Calculations on alpha-ferrous sulfate with hybrid DFT (HSE06) yield a maximum site-projected spin moment of 3.723 μ_B. As measured, it has an ordered moment of 4.1 μB (CrVO4 type, for Fe).